C10H11FINO2 [P-1] by r2SCAN+rVV10 => elastic constant (C44) 5.9 GPa, elastic constant (C55) 7.6 GPa, elastic constant (C66) 10.3 GPa, elastic constant (C14) -0.6 GPa, elastic constant (C15) 2.6 GPa, elastic constant (C16) 7.8 GPa
BaSr5S6 [C2/m] by HSE => computed band gap 3.36 eV